Crystal; Symmetry; System; Theory; Remark; Result
scandium aluminum fluoride (ScAl2F9); P4/mmm, #123; in the GaAl2F9 lattice; DFT-PBEsol; doubtful; "⟨d_NN⟩ 1.798 Å; average distance from the Sc site to its 6 nearest neighbors 1.884 Å"
Mo3Al intermetallic; Fm-3m, #225; in the Cu3Al lattice; DFT-PBEsol; -; "⟨d_NN⟩ 2.506 Å; average distance from the Mo site to its 8 nearest neighbors 2.506 Å"